Computed values

- gaseous GaF3, name: gallium trifluoride: ωB97X-D3(BJ) zero-point energy EZP 0.171 eV